DFT results

Formula; Symmetry; Functional; Remark; Result
lithium borohydride phase III; -; DFT (r2SCAN); -; "H2 removal energy averaged over the entire H2 content 0.88 eV per molecule; theoretical gravimetric H2 release capacity 18.51 %"
cubic LiMnIrH6; F-43m; DFT (r2SCAN); -; "H2 removal energy averaged over the entire H2 content 0.70 eV per molecule; theoretical gravimetric H2 release capacity 2.32 %"
alpha-lithium aluminum hexahydride; -; DFT (r2SCAN); -; "H2 removal energy averaged over the entire H2 content 0.96 eV per molecule; theoretical gravimetric H2 release capacity 11.23 %"
trigonal LiCaLaH6; P3; DFT (r2SCAN); -; "H2 removal energy averaged over the entire H2 content 1.91 eV per molecule; theoretical gravimetric H2 release capacity 3.15 %"
monoclinic Na2GaH5; C2/c; r2SCAN+rVV10; the crystal is unstable; H2 removal energy averaged over the entire H2 content 0.16 eV per molecule
tetragonal barium tetrahydroaluminate; P4/mnc; DFT (r2SCAN); -; "H2 removal energy averaged over the entire H2 content 0.62 eV per molecule; theoretical gravimetric H2 release capacity 4.05 %"
tetragonal K2MgH4; I4/mmm; DFT (r2SCAN); -; "H2 removal energy averaged over the entire H2 content 1.23 eV per molecule; theoretical gravimetric H2 release capacity 3.78 %"
LiFeAlH6; R3; DFT (r2SCAN); the crystal is unstable; H2 removal energy averaged over the entire H2 content -0.07 eV per molecule